Crystal  System  Method  Remark  Result
the reaction RuO2* → RuO* + O* on Ru(0001) precovered with 5.9 N per nm²  1.02 nm² cell  harmonic transition-state theory on r2SCAN+rVV10//rev-vdW-DF2  the same calculation in rev-vdW-DF2 missed its lab check on clean surfaces' barriers  lg(k_fwd/s⁻¹) at 200 °C 7.3; lg(k_fwd/s⁻¹) at 300 °C 8.2; lg(k_fwd/s⁻¹) at 400 °C 8.9; common logarithm of the rate constant of the back reaction in s⁻¹ per site, at 300 °C and unit coverages 5.0
elementary step SiH4* + F* ⟶ SiH3* + HF* on F-precovered Mo(110) at 10.7 F per nm²  in-plane cell area 1.12 nm²  harmonic transition-state theory on RPBE//rev-vdW-DF2  the layer rearranges into a higher form than its reference, and a lower one may exist; an adsorbed state may be short-lived; it may split as it lands; the layer has a lower arrangement that the search missed; the barrier may be too high, as the path starts above the reactants' lowest state; only an estimate, as no saddle converged  log10 of the forward rate coefficient in s⁻¹ per surface site at 200 °C, for unit coverages of the reactants -5.8; log10 of the forward rate coefficient in s⁻¹ per surface site at 300 °C, for unit coverages of the reactants -2.5; log10 of the forward rate coefficient in s⁻¹ per surface site at 400 °C, for unit coverages of the reactants -0.2